Computed values

Crystal	Symmetry	Case	Theory	Result
CdO	Pm-3m	at 3 GPa	DFT-LDA	density of states within about 0.2 eV of the Fermi level 0.235 states/eV per atom; mean Fermi velocity 1.668 10⁵ m/s
cubic VSi	P213, #198	-	r²SCAN	density of states within about 0.2 eV of the Fermi level 0.447 states/eV per atom